Calculated properties

Calculations on Nb on Hf's site next to interstitial O in monoclinic HfO2 (P21/c) (charge -1, atom: Hf with 8 O at 2.04 to 2.36 Å, 2.2 Å from the defect) with HSE06 ΔSCF on r2SCAN geometries (remark: such values missed their lab check, which had only other elements; the frozen core may make Hf's shifts 10 to 20% too large) yield a core-level Hf 4f binding-energy shift (relative to the perfect crystal) of -0.28 eV. With harmonic transition-state theory on RPBE//rev-vdW-DF2, we obtain for the elementary step Mo(cyclo[CCHCHCHCHCH])* → Mo* + cyclo[CCHCHCHCHCH]* over Mo5Si3(110) with Si termination (remark: DFT didn't follow the whole path; the saddle is mainly another motion than the bond's breaking) a log10 of the forward rate constant in s⁻¹ (200 °C) of -8.8, a log10 of the forward rate constant in s⁻¹ (300 °C) of -4.8, a log10 of the forward rate constant in s⁻¹ (400 °C) of -2.1 and a log10 of the backward rate constant in s⁻¹ (300 °C, per site at unit coverages) of 3.3. Calculations on the etch step (*O)3Si(OH) + HF(g) + H2O(g) → (*O)2SiF(OH) + *OH + H2O(g) (HF breaking the Si-O back bond, with H2O as the proton's relay) on amorphous SiO2 with a surface concentration of 1.4 free –OH sites/nm² (surface Si with pre-reaction bonds to O of 1.62, 1.64, 1.64 and 1.66 Å, of which the 1.66 Å one breaks, lateral cell area 1.45 nm²) with RPBE//r2SCAN+rVV10 (remark: r2SCAN+rVV10 missed its lab check on barriers; a lower path may exist; one patch of a glass that a learned potential made; one site of one small amorphous model; the saddle covers only part of the step; the surface is metastable, as it has a lower form) yield an activation barrier (from the adsorbed state) of 1.10 eV, a transition-state energy (relative to the separated reactants) of 0.60 eV, a reverse barrier (from the adsorbed products) of 2.50 eV and an overall barrier (largest rise from any state to a later one, desorption included) of 1.10 eV. With HSE06 on r2SCAN+rVV10 geometries, we obtain for a bilayer of GaSe-type GaInS2 (S-Ga-In-S from the bottom) in AbbA CbbC stacking (site order: bottom to top, uppercase = anion) (remark: not checked against measurements) a valence band maximum relative to the vacuum above (at 0.21 of the way from Γ to K) of -6.976 eV, a share of the valence band maximum on layer 1 from the bottom of 23 %, a share of the valence band maximum on layer 2 from the bottom of 77 %, a conduction band minimum relative to the vacuum above (at Γ) of -4.662 eV, a share of the conduction band minimum on layer 1 from the bottom of 86 % and a share of the conduction band minimum on layer 2 from the bottom of 14 %. Calculations on IrCp(CO)2 adsorbed on Ir(100) with optB88-vdW//rev-vdW-DF2 (remark: the same calculation in rev-vdW-DF2 missed its lab check; an adsorbate's ring lies on the surface, and has nearly left its metal) yield an adsorption energy (negative if bound) of -4.53 eV and a formation energy (against Ir(s), CH4(g), H2O(g) and H2(g)) of 5.60 eV. Calculations on the etch step *In + *AsH2 + HF(g) → *In-F + AsH3(g) (HF turning AsH2 into AsH3, with its F going to In; once the site has reacted with 2 HF) on adsorbate-free In0.5Ga0.5As(110) (simulation cell of 1.46 nm²) with HSE06-D3(BJ)//r2SCAN+rVV10 (remark: not checked against measurements; the alloy is an ordered stand-in) yield an adsorption energy before reaction (negative if bound) of -0.48 eV, a reaction energy (from the separated reactants to the separated products) of 0.28 eV, a reaction energy (from the separated reactants to the adsorbed products, before desorption) of -0.86 eV and a desorption energy of the gaseous product of 1.13 eV. With ωB97X-D3(BJ), we obtain for the post-reaction complex for the gas-phase ligand metathesis TiHCl3 + AlH3 → TiH2Cl2 + AlH2Cl (S = 0) a Al-Cl distance (bond that the reaction forms) of 2.09 Å and a Al-Cl Mayer bond order (bond that the reaction forms) of 1.18. Calculations on Ti at the Σ27 (115)[1-10] symmetric tilt grain boundary in fcc Cu (substituting for Cu, 3.01 solute atoms per nm²) with r²SCAN (remark: may depend on the cell's size) yield a shortest Ti-Ti distance of 2.53 Å, a shortest Ti-Cu distance of 2.62 Å, a Bader charge of the Ti solute of 1.11 e and an expansion normal to the boundary, relative to the clean one of 0.10 Å. Calculations on Cd replacing Ga complexed with Mg replacing Ga in zinc-blende gallium(III) phosphide (ground-state structure at each charge state q) with r²SCAN (remark: not checked against measurements) yield a lowest principal value of the elastic dipole (positive if it expands the crystal) (charge 0) of -0.4 eV, a middle principal value of the elastic dipole (positive if it expands the crystal) (charge 0) of 12.1 eV and a highest principal value of the elastic dipole (positive if it expands the crystal) (charge 0) of 14.4 eV. Calculations on the aqueous cleavage of the Sn-O bond of Sn(OH)3-OIn(OH)2(H2O) (a cluster model of an oxide of In, Ga, Zn or Sn, such as IGZO or ITO) by oxalic acid (plus 3 explicit H2O, etchant conc. 1 M, route beginning with attachment of the incoming group to the metal) with PBE0-D3(BJ)/SMD//B3LYP-D4 (remark: this method missed its lab check; the change with temperature is unreliable; the metal has fewer neighbors than in many solids, so may react far more easily than its film; the metal may hold too few waters; ωB97M-V's barriers on metals are below measured ones; forms with a further bridge, which can be much lower, were left out) yield a log10 of the Eyring rate per bond in s⁻¹ (80 °C, 1 mol/L of etchant) of 2.6. Calculations on Li replacing Ga complexed with Mn replacing Ga in hexagonal gallium(III) nitride (charge -2, spin 2, about Cs symmetry, nucleus: Ga with 4 N at 1.92 to 1.96 Å, 3.2 Å from the atom with the most spin, mean of 2 alike) with HSE06 (remark: the isotropic part lacks core polarization) yield a principal ⁶⁹Ga hyperfine value (smallest in size) of 9.56 MHz, a principal ⁶⁹Ga hyperfine value (middle in size) of 10.6 MHz and a principal ⁶⁹Ga hyperfine value (largest in size) of 12.4 MHz. With r2SCAN+rVV10, we obtain for a Cl atom (in Cl2Si; bonded to Si, and to Al of the surface; Cl-Si 2.35 Å, Cl-surface Al 2.28 Å) of the adsorbed product of the step SiCl3* → SiCl2* + Cl* (earlier: Si2Cl6 dissociates at its bond to SiCl3; SiCl3 = trichlorosilyl) on bare α-Al2O3(0001) (coverage 0.73 per nm²) (remark: the product may have lower forms) a height above the adsorbate-free surface's top heavy atom of 2.4 Å. With r²SCAN, we obtain for La replacing Hf complexed with a vacant O site in HfZrO4 (HZO) (Pc) (polar orthorhombic, layer-by-layer Hf/Zr ordering on (001), defect charge -1, O site (nearest neighbors: 2 Hf at 2.04–2.13 Å, 1 Zr at 2.17 Å)) (remark: the vacancy's electrons may be shared out unevenly) a Bader charge of O (one atom 2.4 Å from the defect's centre) of -1.32 e, a Bader charge of O (mean over 2 atoms 2.6 Å from the defect's centre) of -1.35 e, a Bader charge of O (one atom 2.7 Å from the defect's centre) of -1.31 e, a Bader charge of Hf (one atom 2.8 Å from the defect's centre) of 2.27 e, a Bader charge of Zr (one atom 2.8 Å from the defect's centre) of 2.09 e and a Bader charge of O (one atom 2.8 Å from the defect's centre) of -1.33 e. Calculations on P63mc AlN containing 1.3×10²¹ cm⁻³ of In_Al substitutional defects (2.78% of Al sites) (periodic neutral impurities, r2SCAN lattice of the undoped host, spin-orbit coupling neglected) with r²SCAN (remark: the same calculation in HSE06 missed its lab check) yield a calculated change in the band gap on doping (between the host-like band edges) of -0.234 eV. With DD-PBE0 on HSE06 geometries, we obtain for Co replacing Si in sinoite (disilicon dinitride oxide) (charge 0, spin 5/2, about C1 symmetry, nucleus: O with 1 Si at 1.60 Å and 1 Co at 1.78 Å, 1.78 Å from the atom with the most spin) an isotropic ¹⁷O hyperfine coupling a of -20.7 MHz, an axial ¹⁷O hyperfine coupling b (A∥ = a + 2b) of -2.58 MHz, a quadrupole coupling eQVzz/h of ¹⁷O of -3.65 MHz and a net spin on the atom (in its Voronoi cell) of 0.258 electrons. Calculations on thermal ALD of Ni2Si on Ni-terminated δ-Ni2Si(100) (axes b < a < c) from Ni(dmap)2, then SiH3N(CH3)2 (doses: 10 Pa for 2 s then 100 Pa for 10 s, with 5 s purges, dmap: 1-dimethylamino-2-propoxide) with a mean-field microkinetic model on rev-vdW-DF2 (worse than guessing on published processes) (remark: this model missed its lab check; growth from the precursor alone may be false; the model has no sink for the precursor's carbon, so any that stays limits growth; saturation is unsure, as dense layers rebuild the surface; no growth of Ni2Si, with solid SiO2 favoured; that may be false, as this functional puts deposition too far uphill) yield a net Ni growth per cycle (300 °C) of 0.00 atoms/nm² and a net Si growth per cycle (300 °C) of 0.00 atoms/nm². Calculations on Sc diffusion via vacancies in MoSi2 (molybdenum disilicide) (I4/mmm) (substitutional on the Mo site, paired with V_Mo) with r²SCAN (remark: not checked against measurements; may not be converged with the cell's size) yield a solute-vacancy binding energy (positive if they attract) of 0.20 eV. Calculations on the Ag interstitial in ceria (cerium dioxide) with r²SCAN yield a Bader charge of the Ag atom (defect charge +2) of 0.85 e and a Bader charge of the Ag atom (defect charge +1) of 0.65 e. Calculations on an N vacancy with added H and F near the interface of Al2O3 on GaN(0001) (1.5 Å into the GaN from interface 1, the Ga face, (0001), of GaN against Al2O3) with HSE06 (remark: one site in one model; includes a wider rearrangement of the stack; an unsure charge correction; not checked against measurements) yield a binding energy (positive if bound) relative to a free H atom and a free F atom (charge -3 before and after) of 7.54 eV. With TASK, we obtain for a Si dangling bond (backed by two N and one O) with the Si replaced by P, near the Si2N2O/Si(001) interface (3.4 Å from interface 2 on the amorphous Si2N2O side) (remark: one site in one model; shallow levels aren't counted) a stable charge across the gap of Si of 0.00 e. With TASK, we obtain for a Si monovacancy near the interface between Si4O5N2 and Si(001) (depth in Si = 3.4 Å, relative to interface 1) (remark: one site in one model; shallow levels aren't counted; a nearby site is lower; a lower state of another sort isn't counted; a broken-symmetry spin state) a stable charge with the Fermi level at the VBM of Si of 0.00 e and a stable charge with the Fermi level at the CBM of Si of -2 e. Calculations on an In atom (bonded to 5 O; to 6 O without the defect; 2.35 Å from the defect) at an O vacancy (charge +2; the missing O was bonded to 4 In; nearest metals In at 2.3 Å, In at 2.4 Å, In at 2.5 Å, In at 2.8 Å and Zn at 3.4 Å) in amorphous In-Zn oxide (In:Zn = 2:1) with HSE06 on r2SCAN geometries (remark: such values missed their lab check, which had only other elements; a learned potential made the glass) yield a quadrupole coupling C_Q of ¹¹⁵In of -218 MHz. With LAK on r2SCAN geometries, we obtain for a Zn atom (bonded to 5 O; 2.87 Å from the defect) at an O vacancy with one H 3.7 Å away (charge -1; as H on metal; the missing O was bonded to 3 In; the metals nearest to the vacant site are In at 1.9 Å, In at 2.0 Å, In at 2.4 Å, In at 2.7 Å and Zn at 4.0 Å) in indium zinc oxide (amorphous, 5 In per 1 Zn) (remark: such values missed their lab check; a learned potential made the glass; the structure isn't a minimum in HSE06; it may ionize in a larger cell; metals trap two of the electrons, and in HSE06 such forms are almost never as stable as charge +1) a quadrupole coupling C_Q of ⁶⁷Zn of 34.7 MHz. Calculations on the band of the N-H stretch of weakly hydrogen-bonded NH bonded to two Si (one mode per cell) at the reacting site after the step N-H* + Ru(EtCp)(dmpd) → N-Ru(EtCp)* + Hdmpd (dmpd = 2,4-dimethylpentadienyl) on β-Si3N4(0001) with 6.0 NH2 and 6.0 NH per nm² (1.5 nm² cell) with r2SCAN+rVV10 (remark: the product may have lower forms) yield a mean length of the stretching bonds of 1.020 Å, a Cartesian force constant between the bond's two atoms (along the bond) of 38.3 eV/Å² and a hydrogen-bond length from H to N of 2.26 Å. With r2SCAN molecular dynamics, we obtain for one impact of a neutral 50 eV Ar atom on initially clean Si(100)-p(2×2) buckled-dimer surface with F at a coverage of 13.5 × 10¹⁴ cm⁻² (at 30° polar incidence onto a 0 K slab, trajectory passing 1.53 Å from F 1.0 Å over the top and 1.74 Å from F 0.9 Å over the top, depths measured from the host's highest atom, positive downward, negative above) (remark: one trajectory, not a mean) a kinetic energy of the projectile (at 453.1 fs) of 0.66 eV. Calculations on a Zr atom (bonded to 5 O at 2.01 to 2.19 Å; 2.1 Å from the defect's centre; 3.0 Å into the orthorhombic Hf0.5Zr0.5O2 from the electrode's outer plane that the polarization points away from) at an O vacancy (4.0 Å into the orthorhombic Hf0.5Zr0.5O2 from the electrode's outer plane that the polarization points away from) in a stack of orthorhombic Hf0.5Zr0.5O2 capacitor with TiN(111) electrodes and an excess of 5.6 oxygen atoms per nm² with r2SCAN ΔSCF (remark: atoms' shifts narrowly missed their lab check; one small model of the interface; the oxide has a head-to-head domain wall; without the defect, a final state screened by an electron from the metal, up to 1 eV under the poorly screened one; a final state screened by an electron from the metal, up to 1 eV under the poorly screened one) yield a core-level Zr 3d binding-energy shift (relative to the same atom without the defect) of -0.59 eV. Calculations on the O atom (of those within 4 Å) whose 1s level changes most at interstitial H (charge -1) in amorphous In2O3 with HSE06 on r2SCAN geometries (remark: such values missed their lab check; a learned potential made the glass; some sites aren't minima in HSE06; some sites include a lasting rearrangement of the glass; most sites probably have a lower form) yield a size of the quadrupole coupling C_Q of ¹⁷O (mean over 28 sites) of 3.35 MHz, a size of the quadrupole coupling C_Q of ¹⁷O (lowest of 28 sites) of 0.98 MHz, a size of the quadrupole coupling C_Q of ¹⁷O (highest of 28 sites) of 5.14 MHz, a scatter (1σ) of the size of the quadrupole coupling C_Q of ¹⁷O (over 28 sites) of 1.17 MHz, a size of the quadrupole coupling C_Q of ¹⁷O (mean over the 10 sites where it's bonded to 3 In) of 4.50 MHz and a size of the quadrupole coupling C_Q of ¹⁷O (mean over the 18 sites where it's bonded to 4 In) of 2.72 MHz. With PBEsol + Kubo-Greenwood, we obtain for arsenic atoms randomly occupying aluminum lattice sites in Al (aluminum) (Fm-3m) (c = 12.0/100 per lattice site, no phonons, direction-averaged) a residual resistivity of 18.3 μΩ cm and a residual resistivity per defect concentration of 1.5 μΩ cm per % of sites. With r²SCAN, we obtain for migration of the Ti interstitial in VN (vanadium mononitride) (P-6m2) (remark: not checked against measurements) an energy of the true interstitial above the lowest form, where it takes a host atom's site of 1.02 eV. Calculations on a surface Ge atom (bonded to 2 Ge, and to N of the adsorbate; 0.7 Å below the adsorbate-free surface's top heavy atom) beside reacted NH (inserted into a surface Ge-Ge bond) on clean Ge(100)-p(2×2) with buckled dimers (θ = 0.78 nm⁻²) with r2SCAN ΔSCF on r2SCAN+rVV10 geometries (remark: a 3p hole stands in for the 3d one; other products may be lower; less sure, as electrons probably drifted into a level that the hole pulls down) yield a core-level Ge 3d5/2 binding energy (from the vacuum level of the adsorbate-free surface, calibrated to one measured line) of 34.31 eV, a core-level Ge 3d5/2 binding-energy shift (relative to the substrate's own line) of 0.51 eV and a final-state (screening) part of the Ge 3d5/2 shift (relative to the substrate's own line) of -0.04 eV. With TASK on r2SCAN geometries, we obtain for In-site-doped InSb (F-43m) with 9.0×10²⁰ Zn atoms per cm³ (6.25% of that sublattice) (periodically repeated neutral impurity, at the pure host's r2SCAN+rVV10 lattice constants, SOC not included) (remark: the same calculation in HSE06 missed its lab check) a calculated change in the band gap (undoped host with as many holes in jellium) of 0.007 eV, a rise of the absorption edge (undoped host with as many holes in jellium) of 0.629 eV, an optical effective mass (undoped host with as many holes in jellium) of 0.390 m_e and a unscreened plasma energy (undoped host with as many holes in jellium) of 1.79 eV. Calculations on Be diffusion via vacancies in TaN (tantalum mononitride) (P-6m2) (substitutional on the Ta site, paired with V_Ta) with optB86b-vdW on r2SCAN geometries (remark: the same calculation in r2SCAN missed its lab check; a structure wasn't relaxed in its final electronic state) yield an activation energy of diffusion at a fixed vacancy concentration of 1.63 eV.